[RPBE] tungsten, diffusion of tungsten-site indium via tungsten vacancies, path: the lowest for long-range travel: migration barrier = 2.00 eV
[ωB97X-D3(BJ)] gaseous Zr(OH)3, name: trihydroxozirconium: energy of zero-point vibrations = 1.009 eV, lowest harmonic vibrational wavenumber = 66 cm⁻¹, maximum harmonic vibrational wavenumber = 4021 cm⁻¹
[transition-state theory on r2SCAN+rVV10] methylated amorphous SiO2 (a model of SiOCH), with 2.8 Si-CH3 and 1.4 OH per nm², reaction [C2H3O2]* + Ru(acac)3 → acac* + [C2H3O2]Ru(acac)2 (Ru(acac)3 = tris(acetylacetonato)ruthenium) at a full inhibitor layer of acetic acid (bound by AcOH + OH* → C2H3O2* + H2O; 0.7 per nm²), 1.45 nm² cell, gas at 10 Pa (remark: not checked against measurements; a higher saddle may lie on the way; an unconfirmed saddle; crowded by its periodic images; one patch of a glass that a learned potential made; the slab may have a lower form; with estimated vibrations): lg(A/s⁻¹) for the forward reaction of the adsorbed reactant, T = 250 °C = 10.5, log10 of the rate constant from the adsorbed state in s⁻¹ at 250 °C = -12.9
[transition-state theory on optB88-vdW//r2SCAN+rVV10] a-Si3N4 with 4.3 NH2/nm² and 4.3 NH/nm², reaction N-H* + MoO2(acac)2 → N-MoO2(acac)* + Hacac (MoO2(acac)2 = bis(acetylacetonato)dioxomolybdenum) at a full inhibitor layer of acetic acid (bound by AcOH + NH2* → C2H3O2* + NH3; 4.3 per nm²), 10 Pa gas pressure, 1.16 nm² cell (remark: not checked against measurements; an unconfirmed saddle; its edge-sharing tetrahedra may be unusually reactive; one patch of a glass that a learned potential made; the slab has a lower form; with estimated vibrations): E_a(from adsorbed state, 250 °C) in the Arrhenius rate law = 1.88 eV, log10 of the rate constant from the adsorbed state in s⁻¹ at 250 °C = -7.7, common logarithm of the rate coefficient for the reverse process (per second) at 250 °C = 2.8, decadic logarithm of the reaction probability per incident molecule at 250 °C = -15.2
[HSE06] monoclinic HfO2 (space group P21/c), As on Hf's site, charge -2, spin 1/2, about C1 symmetry, nucleus: O with 3 Hf at 2.05 to 2.14 Å, 2.37 Å from the atom with the most spin (remark: this charge is never the stable one): smallest-magnitude principal value of the ¹⁷O hyperfine tensor = -20.7 MHz, ¹⁷O A-tensor eigenvalue of intermediate magnitude = -21.3 MHz, ¹⁷O principal hyperfine coupling constant (largest in magnitude) = -36.8 MHz, core-polarization contribution to the ¹⁷O isotropic hyperfine coupling constant = 3.50 MHz
[r2SCAN+rVV10] hydrogen-covered Si(001) with a (2×1) reconstruction, reaction Si2Cl6(g) + H* → SiCl3* + SiHCl3(g) (exchange with a surface group; the two bonds swap partners) at a surface Ge atom next to Si, calculated in a cell of 2.36 square nanometers (remark: its k-points omit Γ, so the gap may be too wide): slab HOMO energy vs. vacuum before reaction = -5.38 eV, slab LUMO energy relative to vacuum before the reaction step = -3.39 eV, E_HOMO − E_vac of the slab after the reaction step with any gaseous product removed = -5.53 eV
[DD-RSH-CAM] zirconium dioxide (space group #137), molybdenum dopant on a zirconium site (MoZr) (remark: less sure for a partly filled d or f shell): trap level E_t − E_v (+/2+) = 3.20 eV, trap depth E_c − E_t (+/2+) = 3.47 eV, trap level E_t − E_v (0/+) = 3.49 eV, trap depth E_c − E_t (0/+) = 3.17 eV
[LDA] Ruddlesden-Popper Sr2TiO4 with 2 Sn for Ti in 4 formula units, lowest arrangement found, stress-free, space group P21/c, the ideal Ruddlesden-Popper cell's axes a ≤ b, single domain at 0 K and fixed strain (remark: the same calculation in r2SCAN+rVV10 missed its lab check): relative permittivity ε_r in the b direction from the D–E chord between ±1 MV/cm = 25.9, P(1 MV/cm) − P(0) along b = 2.21 μC/cm², charged energy density for a b-axis field of 1 MV/cm = 1.11 J/cm³
[HSE06-D3//r2SCAN+rVV10] InCl3 adsorbed on H-terminated Si(111), with one H on each top Si atom, 0.87 intact molecules per nm² (remark: not checked against measurements; counts from the monomer, though the vapour can be largely dimers): electronic adsorption energy ΔE_ads, exothermic negative = -0.80 eV
[HSE06] cubic indium(III) oxide, cadmium dopant on an indium site (CdIn), 24d Wyckoff site with 6 oxygen neighbors, average site–O distance 2.19 Å (remark: this charge state isn't settled): Cd–O nearest-neighbour bond length for charge +1 = 2.14 Å, Cd off-site displacement, q = +1 = 0.03 Å
[PBEsol on HSE06 geometries] a-HfO2-coated a-SiO2, Ti on Hf's site (charge -1; spin moment 1 μB; at the interface; nearest its centre are Ti at 0.0 Å, O at 1.9 Å and O at 2.0 Å) in a stack (remark: atoms' shifts narrowly missed their lab check; one small model of the interface; includes a wider rearrangement of the stack): initial-state Si 2p binding energy shift due to the defect, for a single atom 3.0 Å from the defect centre = -0.34 eV, initial-state Hf 4f binding energy shift due to the defect, for a single atom 3.1 Å from the defect centre = -0.02 eV, initial-state O 1s binding energy shift due to the defect, for a single atom 3.2 Å from the defect centre = -0.10 eV, initial-state Hf 4f binding energy shift due to the defect, for a single atom 3.3 Å from the defect centre = -0.19 eV, initial-state Si 2p binding energy shift due to the defect, for a single atom 3.3 Å from the defect centre = -0.13 eV, defect-induced ΔE_B(Si 2p) (initial state, averaged over 2 atoms 3.4 Å from the defect center) = -0.12 eV
[transition-state theory on optB88-vdW//r2SCAN+rVV10] bare Cu(111), tetrakis(dimethylamido)hafnium adsorbed on a full inhibitor layer of CF3COOH (bound by CF3COOH → C2O2F3* + ½ H2; 6.1 per nm²), less one molecule per cell,, 1.48 nm² cell, gas at 10 Pa (remark: not checked against measurements; with estimated vibrations): log10 of the equilibrium fractional coverage by the intact molecule at 250 °C, ignoring reactions = -6.1
[rev-vdW-DF2] SiHBr bound to the Si-terminated (210) face of TiSi (unit cell with b < c < a): d(Si_ads–Ti_surf), shortest = 2.58 Å, shortest Si_ads–Si_surf distance = 2.59 Å, d(H_ads–Ti_surf), shortest = 1.96 Å, d(Br_ads–Ti_surf), shortest = 2.63 Å, Si-H bond length of the adsorbed species = 1.58 Å, Si-Br bond length of the adsorbed species = 2.54 Å
[r2SCAN + Kubo-Greenwood on PBEsol geometries] HfN (space group Fm-3m), randomly placed Cl atoms on N sites, 12.0 per 100 lattice sites, or 24% of the N sites, atoms at rest, averaged over directions (remark: not checked against measurements; over 15% unsure, as the sampled cells differ; the lattice partly rebuilt itself on relaxing; a cell changed shape, which a film might not allow; not fully relaxed): residual electrical resistivity = 113 micro-ohm cm, residual resistivity per unit defect concentration = 9.4 μΩ cm per % of sites
[LAK on r2SCAN geometries] amorphous InGaZnO4, O atom (bonded to 2 In, 1 Ga and 1 Zn; 2.61 Å from the defect) at interstitial H (charge -1; as H on metal; nearest metals Zn at 1.6 Å, Ga at 1.7 Å, Zn at 3.0 Å, Zn at 3.2 Å and Ga at 3.3 Å) (remark: such values missed their lab check; a learned potential made the glass; usually not the lowest form at this charge): electric quadrupole coupling constant C_Q of the O-17 nucleus = 1.89 MHz
[harmonic transition-state theory on r2SCAN+rVV10//rev-vdW-DF2] WCl5* → WCl4* + Cl* on the Si-terminated tetragonal WSi2(112) surface (remark: the same calculation in rev-vdW-DF2 missed its lab check on barriers; a reactant or product has no intact minimum; further bonds break past the saddle): decadic logarithm of the forward rate coefficient in s⁻¹ at 200 °C = 12.1, decadic logarithm of the forward rate coefficient in s⁻¹ at 300 °C = 12.3, decadic logarithm of the forward rate coefficient in s⁻¹ at 400 °C = 12.4, log10 of the fraction of gas-phase collisions with the surface that lead to reaction at 300 °C = 0.0
[PBEsol on r2SCAN geometries] zirconium diboride (space group #191), cobalt diffusion via vacancies, replacing zirconium, with a zirconium-site vacancy as its partner (remark: the same calculation in r2SCAN missed its lab check; may not be converged with the cell's size; an upper bound; a lower path may be missing): activation energy for diffusion with a frozen-in vacancy concentration = 4.37 eV
[r2SCAN+rVV10//rev-vdW-DF2] reaction Ru(tmm)(CO)3* → Ru(CH2C(CH)CH2)(CO)3* + H* on Ru(0001) precovered with 5.0 O per nm², 1.59 nm² cell, tmm: trimethylenemethane (remark: the same calculation in rev-vdW-DF2 missed its lab check on clean surfaces' barriers): reaction barrier measured from the adsorbed reactant = 0.40 eV, transition-state energy referenced to the vapour-phase reactant = -2.69 eV, transition-state destabilisation relative to the clean surface, both energies referenced to the gas (positive = less stable) = 0.93 eV
[r2SCAN+rVV10//rev-vdW-DF2] adsorbed HCl on Ir(111) with preadsorbed O at 5.8 atoms/nm², 1.03 nm² of surface per periodic cell (remark: the same calculation in rev-vdW-DF2 missed its lab check on clean surfaces; an adsorbed state may be short-lived): adsorbate binding energy (negative = attractive) = -0.66 eV, change in adsorption energy relative to the clean surface (positive = weaker binding) = -0.26 eV
[ωB97X-D3(BJ)] gaseous BBr2I⁺, doublet, cation of: dibromoiodoborane: harmonic vibrational frequency of mode 1 of 6 (ascending order) = 97 cm⁻¹, harmonic vibrational frequency of mode 2 of 6 (ascending order) = 129 cm⁻¹, harmonic vibrational frequency of mode 3 of 6 (ascending order) = 261 cm⁻¹, harmonic vibrational frequency of mode 4 of 6 (ascending order) = 318 cm⁻¹, harmonic vibrational frequency of mode 5 of 6 (ascending order) = 637 cm⁻¹, harmonic vibrational frequency of mode 6 of 6 (ascending order) = 986 cm⁻¹
[LAK + Landauer transport] Al substituting for Cu at the asymmetric 37° grain boundary (-4 -3 5)/(-1 0 1) in θ-CuAl2, 6.94 antisites per square nanometer, most stable of the structures examined (remark: the same calculation in r2SCAN missed its lab check on pure metals' clean boundaries; includes any change in the boundary's own structure; a lower structure may exist): segregation-induced change in GB specific resistance = 0 fΩ m²
[HSE06] aluminum nitride, complex formed by a carbon dopant on a nitrogen site and a silicon dopant on an aluminum site (CN–SiAl), ground-state configuration in each charge state (remark: the pair may not be bound; a charge isn't stable at this strain; not checked against measurements): E_form(ε_biax = +2%) − E_form(ε_biax = 0), (001) plane, q = +2, E_F = E_V = 204 meV
[RPBE//rev-vdW-DF2] the reaction CH2NH* → CHNH* + H* on Mo/Si-terminated tetragonal MoSi2(110) (remark: not checked against measurements): reaction energy relative to isolated adsorbed species, without coadsorbate interactions = -0.01 eV
[optB88-vdW//rev-vdW-DF2] the reaction CH2CHC* → CHCHC* + H* on Si-terminated PtSi(011) (axes b < a < c) (remark: not checked against measurements): reaction energy relative to isolated adsorbed species, without coadsorbate interactions = 0.45 eV